Simulation summary

- Mo2VPtSe8 (P2/m), at 2 GPa: vdW-DF2 calculated E$_{g}$ 0.0 eV
- Ag$_{5}$PO$_{4}$F$_{2}$ (Amm2): B3LYP calculated E$_{g}$ 1.9 eV
- YHg$_{2}$Al$_{2}$ (I4/mmm), on the lattice of YAu2Al2: DFT-PBEsol calculated E$_{g}$ 0.0 eV
- C$_{2}$H$_{6}$Hg$_{2}$O$_{6}$Te$_{2}$ (C2/c), at 6 GPa: DD-RSH-CAM calculated E$_{g}$ 3.5 eV
- rhombohedral Ti2PbN (R-3m): r²SCAN+SOC calculated E$_{g}$ 0.0 eV
- CaRuIn (Pnma): DFT-r2SCAN calculated E$_{g}$ 0.0 eV
- ReWCr$_{10}$ (P$\bar{1}$): HSEsol calculated E$_{g}$ 0.0 eV
- Lu4FeZn3 (P4/mmm), on the lattice of Sc4FeZn3: HSEsol calculated E$_{g}$ 0.0 eV